Compound, Space group, Case, Functional, Remark, Result
Pt-Pd-Ni compound PtPd2Ni6, C2/m, -, EAM (force field), without LO-TO splitting, top zone-centre optical mode 263 cm⁻¹
Zr4S6SeTe, P3m1, -, DFT-HSE06, doubtful: it includes the strain energy of another functional's geometry, formation energy per atom -1.61 eV atom⁻¹
Pd8Zn2P (palladium zinc phosphide), C2/m, -, BEEF-vdW, -, D(E) averaged from about 0.4 eV below to about 0.4 eV above E_F 0.440 states/eV per atom
Y-Co-Ni-Sn compound YCoNi3Sn6, Cm, "ε_biax = -3% in the (001) plane, all other strains zero", MACE-MPA-0 (machine-learned potential), -, strain energy per atom 25.23 meV/atom; mean in-plane normal stress in the tension-positive convention -7.616 GPa